First-principles data

According to DFT-r2SCAN, an O atom (bonded to 1 In and 3 Zn; 3.04 Å from the defect) at an O vacancy (charge 0; the missing O was bonded to 4 Zn; nearest metals Zn at 1.7 Å, Zn at 1.8 Å, Zn at 2.0 Å, Zn at 2.1 Å and Zn at 2.8 Å) in amorphous phase of In-Ga-Zn-O with 1:1:4 cation stoichiometry (remark: such values missed their lab check; a learned potential made the glass) has a nuclear quadrupole coupling constant C_Q of ¹⁷O of -3.81 MHz and an asymmetry η_Q of the quadrupole coupling tensor of 0.30.

According to DFT-r2SCAN, P at the Σ7 (321)[-111] symmetric tilt grain boundary in fcc Ir (one solute atom per 0.83 nm²) (remark: not checked against measurements) has a solute segregation energy at the fracture surface, lowest-energy site of both surfaces, relative to a substitutional site in bulk Ir (negative means attraction to the surface) of -3.84 eV.